Simulation summary

Formula	Symmetry	Case	Theory	Density of states within about 0.2 eV of the Fermi level [states/eV per atom]
YIrGe	Pnma	(010)-oriented surface, 8.5 Å thin film	r2SCAN	0.500